DFT results

Task: estimate the r2SCAN meta-GGA result for a V_O–F complex near the o-Hf₀.₅Zr₀.₅O₂(100)/a-SiO₂ interface (1.9 Å deep in a-SiO₂, measured from interface 1) (remark: one site in one model; not checked against measurements).
Answer: binding energy Eb referenced to an isolated F atom, positive for a bound state, with the defect charge unchanged at +1 6.50 eV, binding energy Eb referenced to an isolated F atom, positive for a bound state, with the defect charge unchanged at 0 3.20 eV, binding energy (positive if bound) relative to a free F atom (Fermi level at mid-gap of orthorhombic Hf0.5Zr0.5O2) 4.61 eV and binding energy (positive if bound) relative to a free F atom (Fermi level at the CBM of orthorhombic Hf0.5Zr0.5O2) 6.29 eV

Q: What does HSE06 hybrid DFT give for the oxygen vacancy with an added fluorine atom near the interface of Al₂SiO₅ deposited on GaN(0001) (0.8 Å inside the a-Al₂SiO₅ layer, measured from interface 1 with the Ga-face (0001) of GaN) (remark: one site in one model; not checked against measurements)?
A: The binding energy Eb referenced to an isolated F atom, positive for a bound state, with the defect charge unchanged at +1 is 6.12 eV and the fluorine binding energy referenced to the isolated atom in the n-type limit (Fermi energy at the CBM of GaN, positive if favorable) is 5.64 eV.

Task: estimate the HISS result for a regular Ge-Ge bond with added F near the interface of nitrided GeO2 on Ge(001) (1.1 Å into the Ge from interface 2) (remark: one site in one model; the passivant doesn't stay bonded at the defect; not checked against measurements).
Answer: energy required to remove F as a free atom with EF at the bottom of the Ge conduction band 3.44 eV

Q: What does HSE06 hybrid DFT give for N on O's site with added F near the interface of amorphous SiO2 on amorphous InGaZnO4 (6.5 Å into the amorphous InGaZnO4 from interface 1) (remark: one site in one model; includes a wider rearrangement of the stack; a lower state of another sort isn't counted; an unsure charge correction; not checked against measurements)?
A: The binding energy Eb referenced to an isolated F atom, positive for a bound state, with the defect charge unchanged at +5 is 0.20 eV and the binding energy with respect to atomic F (positive = exothermic binding) at EF = EV + Eg/2 of amorphous InGaZnO₄ is 2.81 eV.

Q: What does r2SCAN meta-GGA give for a Si dangling bond (backed by two Si and one O) with added F near the interface of Al-doped HfO2/SiO2 on Si(001) (0.5 Å into the Si from interface 4, the lower (001) face of Si against SiO2) (remark: one site in one model; the site was built around H, so may be tight; a lower structure may be missing; not checked against measurements)?
A: The binding energy Eb referenced to an isolated F atom, positive for a bound state, with the defect charge unchanged at 0 is 6.36 eV, the binding energy Eb with respect to a free F atom (EF at the Si VBM, Eb > 0 if bound) is 6.36 eV, the binding energy referenced to a single F atom in vacuum (Fermi level midway between the Si VBM and CBM, positive for exothermic binding) is 6.36 eV and the energy required to remove F as a free atom with EF at the bottom of the Si conduction band is 6.36 eV.

Task: estimate the HISS result for N on O's site with added F near the interface of amorphous Al2O3 on amorphous InGaZnO4 (0.2 Å into the amorphous InGaZnO4 from interface 1) (remark: one site in one model; includes a wider rearrangement of the stack; an unsure charge correction; its depth differs with its charge; not checked against measurements).
Answer: binding energy Eb referenced to an isolated F atom, positive for a bound state, with the defect charge unchanged at +6 5.33 eV and detachment energy of fluorine as a free atom when the Fermi level lies at the valence band edge of amorphous InGaZnO₄ 3.47 eV

Task: estimate the r2SCAN meta-GGA result for an N dangling bond (backed by three Si) with added F near the interface of Si3N4 on Si(111) (5.1 Å deep in a-Si₃N₄, measured from interface 1) (remark: one site in one model; the site was built around H, so may be tight; a lower structure may be missing; not checked against measurements).
Answer: binding energy Eb with respect to a free F atom (EF at the Si VBM, Eb > 0 if bound) 0.59 eV, binding energy referenced to a single F atom in vacuum (Fermi level midway between the Si VBM and CBM, positive for exothermic binding) 0.21 eV and energy required to remove F as a free atom with EF at the bottom of the Si conduction band -0.17 eV

Q: What does HSE06 hybrid DFT give for a Ga dangling bond (backed by three N) after F addition, near the interface of Si₃N₄ on the polar faces of Al₀.₂₅Ga₀.₇₅N (depth 0.6 Å in Al₀.₂₅Ga₀.₇₅N from interface 1 between metal-polar (0001) Al₀.₂₅Ga₀.₇₅N and Si₃N₄) (remark: one site in one model; the site was built around H, so may be tight; a lower structure may be missing; the passivant also bonds to other atoms; not checked against measurements)?
A: The binding energy Eb referenced to an isolated F atom, positive for a bound state, with the defect charge unchanged at 0 is 6.13 eV and the energy gain on capture of a neutral F atom from vacuum (Fermi level at the centre of the Al₀.₂₅Ga₀.₇₅N gap, positive if exothermic) is 5.11 eV.

Q: What does HSE06 hybrid DFT give for a Si dangling bond with O_3 back-bonding and an added F, near the SiO₂-on-Si(001) interface of model 2 (2.6 Å deep in a-SiO₂, measured from interface 1) (remark: one site in one model; its depth differs with its charge; the site was built around H, so may be tight; a lower structure may be missing; not checked against measurements)?
A: The binding energy Eb with respect to a free F atom (EF at the Si VBM, Eb > 0 if bound) is 6.96 eV.

Task: estimate the HSE06 hybrid DFT result for a Ga dangling bond (backed by two As and one O) with added F near the interface of Al2O3 on Ga-terminated GaAs(001) (0.7 Å into the GaAs from interface 1, the upper cation-terminated (001) face of GaAs against Al2O3) (remark: one site in one model; the site was built around H, so may be tight; a lower structure may be missing; the passivant also bonds to other atoms; not checked against measurements).
Answer: binding energy Eb referenced to an isolated F atom, positive for a bound state, with the defect charge unchanged at 0 5.76 eV, binding energy (BE) relative to gas-phase atomic F (EF − E_VBM = 0 in GaAs, positive means bound) 4.61 eV, energy gain on capture of a neutral F atom from vacuum (Fermi level at the centre of the GaAs gap, positive if exothermic) 5.23 eV and fluorine binding energy referenced to the isolated atom in the n-type limit (Fermi energy at the CBM of GaAs, positive if favorable) 5.62 eV